Task: estimate the HSE result for a pair made of an interstitial F atom and Au on a lattice site in c-elemental silicon (charge +1, spin 1/2, about Cs symmetry, nucleus: Si with 4 Si at 2.34 to 2.36 Å, 5.79 Å from the atom with the most spin) (remark: the isotropic part lacks core polarization).
Answer: isotropic hyperfine constant a(²⁹Si) -13.1 MHz and anisotropic HF interaction constant b for ²⁹Si (defined by A∥ = a + 2b) -2.15 MHz